DFT results

## Ag3SF2 in Immm, (010) surface, 4.9 Å film
HSE06 results
calculated band gap: 0.00 eV

## HgZnS₂, (100)-oriented slab, ≈10-Å-thick layer with the outermost S substituted by Se, indices in the ordered crystal's lattice basis
HISS+SOC results
calculated band gap: 2.61 eV

## ScAu2Si in Cmcm, (001) surface, 13.9 Å film
BEEF-vdW results
calculated band gap: 0.00 eV

## monoclinic Ag₂Cu₃Al in P2/m
LDA results
calculated band gap: 0.00 eV

## hexagonal GdAuSn(101̄0) surface in P6₃mc, 12.1 Å thick film
HSE06 results
calculated band gap: 0.00 eV

## orthorhombic Ta₂NbW₃Mo₆ in Immm
HSE06 results
calculated band gap: 0.00 eV

## rhombohedral Ga₄BAs₃Sb₂ in R3m
vdW-DF3-opt2 results
calculated band gap: 0.00 eV

## Sc2GeO5 in C2/c
PBEsol results
calculated band gap: 4.23 eV

## Rb3AuSn4 in Pmmn
HISS results
calculated band gap: 1.10 eV

## orthorhombic PdPt₇Sn in Imm2
r²SCAN results
calculated band gap: 0.00 eV

## monoclinic Mg₄NiO₅(100) surface in C2/m, 17.1 Å thick film
HISS results
calculated band gap: 0.99 eV

## tetragonal LaIrRhAs₂(100) surface in P4/nmm, 8.6 Å thick film
r²SCAN results
calculated band gap: 0.00 eV

## tetragonal Nb₅Pd₄As₄ in I4/m
HSE06 results
calculated band gap: 0.00 eV

## Ru3RhAl4 in P4/mmm, (110) surface, 8.4 Å film
PBEsol results
calculated band gap: 0.00 eV

## tetragonal NbIr₈(110) surface in I4/mmm, 17.4 Å thick film
HSE06 results
calculated band gap: 0.00 eV

## hexagonal SmAgPb in P6₃mc
HSE06 results
calculated band gap: 0.00 eV

## tetragonal Ta₂Ru in P4/mmm
r²SCAN-L results
calculated band gap: 0.00 eV

## Ni3Cu2Ga in P-3m1, (10-10) surface, 10.3 Å film
HSE12s results
calculated band gap: 0.00 eV

## orthorhombic ScTeI in Pmmn
HSE06+D3 results
calculated band gap: 1.49 eV

## tetragonal Sc₄ZrPd₅ in P4/mmm
PBEsol results
calculated band gap: 0.00 eV

## BaHOCl in Pnma, (010) surface, 7.1 Å film
HSE12 results
calculated band gap: 5.82 eV

## orthorhombic perovskite CaZrO₃(001) surface, 11.1 Å thick film
HSE06 results
calculated band gap: 5.44 eV

## hexagonal IrSb(112̄0) surface in P6₃/mmc, 6.0 Å thick film
r²SCAN results
calculated band gap: 0.00 eV

## Cu2Bi2HfO4S2 in Fmmm
MS1 results
calculated band gap: 0.63 eV